Crystal; System; Theory; Remark; Thermodynamically stable charge state with EF at the valence band maximum of amorphous Si3N4 [e]; Defect charge state with the Fermi level at the conduction band edge of amorphous Si3N4 [e]
interstitial O atom in the vicinity of the SiO2/Si3N4 interface; 1.9 Å from interface 1 in a-SiO2, bonded to 2 Si for q = +2 and to 2 Si for q = -2; HSE06; "one site in one model; shallow levels aren't counted; includes a wider rearrangement of the stack; the defect moves or rebonds away from this site"; 2; -2